Computed values

According to r²SCAN+rVV10, rhombohedral Co2Pt5Ir3Si5 (R3m, #160) (remark: doubtful: it includes the strain energy of another functional's geometry) has an E_form of 0.0 eV atom⁻¹.
At the LAK level, rhombohedral BiSbTe3 (R3m, #160) shows a calculated band gap of 0.0 eV.